Computed values

When CH2OH adsorbed on Ru(0001) precovered with 3.1 Me-amd per nm² (1.59 nm² cell, Me-amd: N,N'-dimethylacetamidinate) is calculated with r²SCAN+rVV10//rev-vdW-DF2 (remark: the same calculation in rev-vdW-DF2 missed its lab check on clean surfaces), the formation energy (against CH4(g), H2O(g) and H2(g)) is 1.13 eV.

We ran optB88-vdW//rev-vdW-DF2 on a CH3C(CH2)NC(CH2)NCH(CH2)CH2 surface species on NiSi(010) with Ni and Si in the outermost layer (axis lengths b < a < c) (remark: the same calculation in rev-vdW-DF2 missed its lab check) and found that its formation energy (against CH4(g), NH3(g) and H2(g)) is 5.85 eV.

When cyclo-C(CH)CCCHCH(O)_ads at the Ir(100) surface is calculated with rev-vdW-DF2 (remark: this method missed its lab check), the formation energy (against CH4(g), H2O(g) and H2(g)) is 7.31 eV.

When CH3CH(CH3)NCCH3* on Al/Cu-terminated θ-CuAl2(101) is calculated with optB88-vdW//rev-vdW-DF2 (remark: the same calculation in rev-vdW-DF2 missed its lab check), the formation energy (against CH4(g), NH3(g) and H2(g)) is 3.40 eV.

When OH adsorbed on the Rh(211) surface precovered with 5.6 × 10^14 Cl atoms/cm² (slab area 1.07 × 10⁻¹⁴ cm² per cell) is calculated with RPBE//rev-vdW-DF2 (remark: the same calculation in rev-vdW-DF2 missed its lab check on clean surfaces), the formation energy (against H2O(g) and H2(g)) is 0.56 eV and the change in adsorption energy from the clean surface (positive if weaker) is 0.76 eV.

When fluorine interstitial (F_i) in amorphous In-Ga oxide with In:Ga = 2:1 (mean over 4 sites with 1 In + 1 Ga around the defect's anion, Fermi level at the conduction band minimum, against ½F2) is calculated with HSE06 (remark: a learned potential made the glass; not checked against measurements), the formation energy (charge -1) is -2.72 eV.

When interstitial O near the interface of amorphous Al2O3 on amorphous InGaZn4O7 (6.4 Å into the amorphous InGaZn4O7 from interface 2, bonded to 3 In at charge 0, bonded to 3 In at charge -2, Fermi level at the VBM of amorphous InGaZn4O7, against O2 molecules) is calculated with HISS (remark: one site in one model; the defect moves or rebonds away from this site; not checked against measurements), the formation energy (charge 0) is 0.63 eV.

When atomic O adsorbed on Mo(110) precovered with 5.3 I per nm² (1.12 nm² cell) is calculated with RPBE//rev-vdW-DF2 (remark: the same calculation in rev-vdW-DF2 missed its lab check on clean surfaces), the formation energy (against H2O(g) and H2(g)) is -1.01 eV and the change in adsorption energy from the clean surface (positive if weaker) is 0.40 eV.

We ran HISS on C interstitial near the nitrided SiO2/4H-SiC interface on the polar faces (1.8 Å into the amorphous SiO2 from interface 1, the Si face, (0001), of 4H-SiC against nitrided SiO2, bonded to 1 C + 1 H at charge +2, bonded to 1 C + 2 Si at charge -2, Fermi level at the VBM of 4H-SiC, against graphite) (remark: one site in one model; not converged with the cell's size; not checked against measurements) and found that its formation energy (charge -2) is 7.63 eV.

We ran optB88-vdW//rev-vdW-DF2 on SiH2I on CoSi2(111) with Si termination and an Cl precoverage of 9.0 per nm² (slab area 1.12 × 10⁻¹⁴ cm² per cell) (remark: the same calculation in rev-vdW-DF2 missed its lab check on clean surfaces; the surface itself rearranges; the layer rearranges into a higher form than its reference, and a lower one may exist; may include a further rebuilding of the surface) and found that its formation energy (against SiH4(g), HI(g) and H2(g)) is -0.18 eV and its change in adsorption energy from the clean surface (positive if weaker) is 1.59 eV.

We ran HSE06 on interstitial-type B defect near the boundary of non-crystalline Al2O3 on non-crystalline InGa3Zn2O8 (1.4 Å into the amorphous InGa3Zn2O8 from interface 2, bonded to 4 O at charge +3, bonded to 1 Ga + 2 O at charge +1, Fermi level at the VBM of amorphous InGa3Zn2O8, against α-rhombohedral B) (remark: one site in one model; includes a wider rearrangement of the stack; the defect moves or rebonds away from this site; not checked against measurements) and found that its formation energy (charge +1) is -3.66 eV.

When the N_Si point defect near the SiO2/Si(001) interface (8.9 Å into the Si from interface 1, at a site bonded to 4 Si, Fermi level at the VBM of Si, against N2 molecules and Si) is calculated with r2SCAN (remark: one site in one model; not checked against measurements), the formation energy (charge +1) is 1.22 eV, the formation energy (charge 0) is 1.35 eV and the formation energy (charge -1) is 2.04 eV.